First-principles data

the gas-phase protolysis W(OH)2Cl3 + H2O → W(OH)3Cl2 + HCl was studied in ωB97X-D3(BJ), where its W-Cl distance (reacting bond in the first reactant) equals 2.37 Å, its W-Cl Mayer bond order (reacting bond in the first reactant) equals 0.90, its Hirshfeld charge on the W in the first reactant equals 0.66 e, its H-O distance (reacting bond in the second reactant) equals 0.96 Å and its H-O Mayer bond order (reacting bond in the second reactant) equals 1.00.
Within ωB97X-D3(BJ), the gas-phase proton-transfer reaction WCl5 + H2O2 → W(OOH)Cl4 + HCl is found to have a W-Cl distance (reacting bond in the first reactant) of 2.30 Å, a W-Cl Mayer bond order (reacting bond in the first reactant) of 1.10, a Hirshfeld charge on the W in the first reactant of 0.51 e, a H-O distance (reacting bond in the second reactant) of 0.97 Å and a H-O Mayer bond order (reacting bond in the second reactant) of 0.98.